With HISS, we obtain for F on N's site with added H near the interface of Al2O3 on GaN(0001) (0.4 Å into the GaN from interface 1, the Ga face, (0001), of GaN against Al2O3) (remark: one site in one model; a metastable level in HSE06; the same calculation in HSE06 missed its lab check) a transition level above valence band of GaN (+3/+2) of 2.78 eV and a transition level above valence band of GaN (+2/+1) of 1.16 eV.